DFT (PBEsol) predicts that the (100) surface of RuCo2Cu [I-4m2] (3.5 Å film) has a net magnetic moment of 0.9 μB per atom.
DFT (PBEsol) gives the (100) facet of LaMnFeSi2 [I-4m2, #119] (4.0 Å thin film) a net magnetic moment of 0.8 μB per atom.
DFT-LDA gives Fe3Ga2 [R-3m, #166] a net magnetic moment of 1.2 μB per atom.
HISS predicts that the (010) facet of Sr2CeIrO6 [P21/c, #14] (8.8 Å thin film) has a net magnetic moment of 0.1 μB per atom.
DFT (PBEsol) predicts that V3Cr3Pd2 [R32, #155] has a net magnetic moment of 0.2 μB per atom.
DFT-LDA predicts that the (100) facet of HfVO4 [Pmmm, #47] (7.7 Å thin film) has a net magnetic moment of 0.2 μB per atom.
DFT (PBEsol) predicts that Co4Ni5Cu [Cm, #8] has a net magnetic moment of 1.0 μB per atom.
HSE12 gives the (110) facet of Mn2Ag2AsS6 [C2/m, #12] (15.2 Å thin film) (remark: not the ground state) a net magnetic moment of 0.5 μB per atom.